Calculated properties

1. amorphous SiO2 slab bearing 4.1 OH per square nanometer of surface, band of the O-H stretch of hydrogen-bonded OH bonded to Hf (one mode per cell) at the reacting site before the step O-H* + O-Hf(OH)3* → (O)2Hf(OH)2* + H2O (earlier: HfCl4 binds at O-H and loses Cl as HCl, then H2O replaces the grafted group's Cl with OH, releasing HCl (three times)), cell area 1.5 nm²: GGA-PBEsol (remark: such values missed their lab check in r2SCAN+rVV10; one small patch, and a learned potential made the glass) harmonic vibrational frequency 3589 cm-1